r²SCAN-L gives ScInO (R-3m, no. 166) an electronic DOS in a window of about ±0.2 eV centered on the Fermi energy of 0.347 states/eV per atom.

optB86b-vdW predicts that Hg substituting for Al in Pt7Al (Fm-3m) (1 in 4) (remark: doubtful: it includes the strain energy of another functional's geometry) has a substitution energy of 2.40 eV.